First-principles data

With r2SCAN+rVV10, we obtain for a slab model of the monoclinic Hf0.5Zr0.5O2 (110) surface (P21/c, free-standing, 8 cation layers) (interleaved Hf and Zr planes, top and bottom surfaces each with 3 HCl adsorbed per 38 Å² cell) (remark: not checked against measurements; sensitive to the arrangement of H) an effective coordination number in cation layer 1 (counted from the face with the higher vacuum level) of 6.6, an effective coordination number in cation layer 2 (counted from the face with the higher vacuum level) of 6.7, an effective coordination number in cation layer 3 (counted from the face with the higher vacuum level) of 6.7, an effective coordination number in cation layer 4 (counted from the face with the higher vacuum level) of 6.7, an effective coordination number in cation layer 5 (counted from the face with the higher vacuum level) of 6.8 and an effective coordination number in cation layer 6 (counted from the face with the higher vacuum level) of 6.7.